Ca2AlTaO6 [P21/c], (010) surface, ending in half a plane of O over half a plane of O, Ca, O, AlTa, O, Ca and 2 O, from the bulk band edges by DFT (r2SCAN) → ionization energy 7.77 eV